Computed values

crystal, space group, functional, calculated bandgap energy [eV]
orthorhombic Mg4ScPS4, Cmmm, an optimally tuned hybrid, 1.13